Computed values

[DFT (PBEsol)] Na3In3SeS5 (P31m): hole effective mass mh* harmonically averaged over directions = 0.711 m0, modulus of rigidity (Hill average) = 25.68 GPa, aggregate Young's modulus Y (VRH) = 65.46 GPa, maximum phonon frequency at Γ (simulation cell) = 274.9 1/cm, energy of mixing ΔE_mix (reference states: NaInSe2 and NaInS2, both in space group P-3m1) = 4.066 meV per atom, Poisson's ratio (Hill) = 0.275
[optB88-vdW] TlCdRhCl6 (No. 149): hole effective mass mh* harmonically averaged over directions = 1.923 m0, modulus of rigidity (Hill average) = 7.40 GPa, aggregate Young's modulus Y (VRH) = 20.04 GPa, C11 = 44.73 GPa, C12 = 27.95 GPa
[DFT (PBEsol)] BaSrCa2S8 (No. 3): hole effective mass mh* harmonically averaged over directions = 0.619 m0, modulus of rigidity (Hill average) = 17.20 GPa, aggregate Young's modulus Y (VRH) = 45.73 GPa, maximum phonon frequency at Γ (simulation cell) = 449.0 1/cm, energy of mixing ΔE_mix (reference states: SrCaS4 and BaCaS4, both in space group P2/c) = 3.391 meV per atom, Poisson's ratio (Hill) = 0.330
[DFT-LDA] Li2Mg2AsP (No. 115), 1/1 superlattice: hole effective mass mh* harmonically averaged over directions = 0.326 m0, modulus of rigidity (Hill average) = 42.37 GPa, aggregate Young's modulus Y (VRH) = 101.5 GPa, Poisson's ratio (Hill) = 0.197, longitudinal wave velocity of the polycrystalline aggregate = 6.581 km/s, polycrystalline transverse sound velocity = 4.042 km/s
[DFT (PBEsol)] La3NOSe2 (No. 12): hole effective mass mh* harmonically averaged over directions = 1.349 m0, maximum phonon frequency at Γ (simulation cell) = 529.0 1/cm
[mTASK] InGeTe3 (P-31m): hole effective mass mh* harmonically averaged over directions = 0.704 m0
[DFT (r2SCAN)] BaMgO2 (P4/nmm) (remark: doubtful): hole effective mass mh* harmonically averaged over directions = 1.541 m0
[DFT (r2SCAN)] BaSrPH (No. 186) (remark: doubtful): hole effective mass mh* harmonically averaged over directions = 1.991 m0
[optB88-vdW] W2STeSe2 (No. 8): hole effective mass mh* harmonically averaged over directions = 0.930 m0, energy of mixing ΔE_mix (reference states: W2STe3 and W2SSe3, both in space group P3m1) = 2.335 meV per atom
[DFT (r2SCAN)] InGa5AlP7 (No. 160): hole effective mass mh* harmonically averaged over directions = 0.350 m0
[MS-PBEl] LiVOsPb (No. 216): hole effective mass mh* harmonically averaged over directions = 0.527 m0
[DFT (PBEsol)] NaGeP (No. 156): hole effective mass mh* harmonically averaged over directions = 0.459 m0, modulus of rigidity (Hill average) = 26.39 GPa, aggregate Young's modulus Y (VRH) = 65.39 GPa, C11 = 109.6 GPa, C12 = 23.59 GPa
[SG4] RbNaMg2P2 (No. 99): hole effective mass mh* harmonically averaged over directions = 0.694 m0, modulus of rigidity (Hill average) = 16.39 GPa, aggregate Young's modulus Y (VRH) = 40.42 GPa, C11 = 77.57 GPa, C12 = 6.47 GPa
[r2SCAN+rVV10] Cd7S2Se3Te2 (No. 160): hole effective mass mh* harmonically averaged over directions = 0.267 m0
[DFT-LDA] ZrVSi2O7 (No. 5) (remark: doubtful): hole effective mass mh* harmonically averaged over directions = 9.257 m0
[r2SCAN+D3(BJ)] Cu2Ga4As2SeS3 (No. 5): hole effective mass mh* harmonically averaged over directions = 0.249 m0, energy of mixing ΔE_mix (reference states: CuGa2AsSe2 and CuGa2AsS2, both in space group I-4m2) = 0.604 meV per atom
[DFT (r2SCAN)] K2Li4PSb (No. 25): hole effective mass mh* harmonically averaged over directions = 0.426 m0
[AM05] Mg2Cd3Se2S3 (No. 8): hole effective mass mh* harmonically averaged over directions = 0.430 m0
[DFT (PBEsol)] NaLiZnSe2 (No. 156): hole effective mass mh* harmonically averaged over directions = 0.446 m0, modulus of rigidity (Hill average) = 20.09 GPa, aggregate Young's modulus Y (VRH) = 50.78 GPa, C11 = 74.98 GPa, C12 = 28.84 GPa
[DFT (r2SCAN)] K2MgZnSTe2 (No. 8) (remark: doubtful): hole effective mass mh* harmonically averaged over directions = 0.578 m0
[BEEF-vdW] Zn3PCl3 (No. 6): hole effective mass mh* harmonically averaged over directions = 0.421 m0
[DFT (r2SCAN)] AuRhS2 (No. 166): hole effective mass mh* harmonically averaged over directions = 0.817 m0
[DFT (r2SCAN)] Sn5CdS6 (C2/m) (remark: doubtful): hole effective mass mh* harmonically averaged over directions = 0.272 m0
[hybrid DFT (HSE06)] BaAg2F8 (I422) (remark: doubtful): hole effective mass mh* harmonically averaged over directions = 3.107 m0